Computed values

| formula | symmetry | theory | remark | harmonic mean of the directional hole effective masses [m₀] |
|---|---|---|---|---|
| NbO2F | P4/mmm | DFT-PBE | doubtful | 1.711 |